According to GGA-PBEsol, O8 Ti1 V2 W1 [P2] (2 + 2 superlattice) has a calculated bandgap of 0.00 eV.